Computed values

alpha-quartz SiO2 (P3221), interstitial Pt, charge +2, atom: Si with 4 O at 1.57 to 1.70 Å, 2.7 Å from the defect | PBEsol ΔSCF on r²SCAN geometries (remark: such values missed their lab check; the frozen core may make Si's shifts 10 to 20% too large) | Si 2p BE shift vs. pristine crystal 2.61 eV
zinc blende AlAs (F4̄3m), Sn incorporated on the Al sublattice, defect charge of +1 | r2SCAN | Sn–As distance to the 4 nearest As neighbors 2.60 Å | radial force constant kr between Sn and each of its 4 nearest As neighbours 6.5 eV/Å²